Computed values

r2SCAN predicts that the V_Al^{0} defect in Al2CTe (space group I-42d, No. 122) (Al-rich) has a unrelaxed formation energy of 5.27 eV and a change of net moment of 1 μB. r2SCAN predicts that a (10-1) slab of Bi3AuO6 (space group P2/m, No. 10) (a half layer of Bi termination above 2 O) has an outer atoms move out from slab middle (Bi) of -0.03 Å. r2SCAN on a learned potential's paths predicts that Zn interstitial migration in CdZn4Se5 (space group I-4m2, No. 119) (ion charge: 2, path: the easiest) has a migration barrier of 0.65 eV. r2SCAN gives a (010) slab of Lu2Si2O7 (space group C2/m, No. 12) (Lu termination above 2 O, from the bulk band edges) an ionization potential of 5.8 eV. r2SCAN predicts that a (123) slab of VIr2Al8 (space group Immm, No. 71) (VIr2Al8 termination above VIr2Al8) has a work function of 4.6 eV. HSE06 gives C_Si-Hf_Si in beta-Si3N4 (space group P63/m, No. 176) a binding energy (positive if they attract) (C_Si(+1) + Hf_Si(0) → C_Si–Hf_Si(+1)) of 1.05 eV, a binding energy (positive if they attract) (C_Si(0) + Hf_Si(0) → C_Si–Hf_Si(0)) of 0.78 eV, a binding energy (positive if they attract) (C_Si(-1) + Hf_Si(0) → C_Si–Hf_Si(-1)) of 1.59 eV, a binding energy (positive if they attract) (C_Si(-2) + Hf_Si(0) → C_Si–Hf_Si(-2)) of 1.88 eV and a binding energy (positive if they attract) (C_Si(-2) + Hf_Si(-1) → C_Si–Hf_Si(-3)) of 1.93 eV. r2SCAN with HSE06 band edges gives the O_i defect in ilmenite-type MgGeO3 (space group R-3, No. 148) (remark: further charges may be stable) a transition level above valence band (+2/+1) of 0.62 eV, a transition level below conduction band (+2/+1) of 5.31 eV, a transition level above valence band (+1/0) of 1.63 eV, a transition level below conduction band (+1/0) of 4.30 eV, a transition level above valence band (0/-2) of 4.28 eV and a transition level below conduction band (0/-2) of 1.65 eV. r2SCAN with HSE06 band edges predicts that the P_B defect in Sr3(BO3)P (space group P63/mmc, No. 194) (remark: further charges may be stable) has a transition level above valence band (+1/0) of 0.26 eV and a transition level below conduction band (+1/0) of 2.65 eV.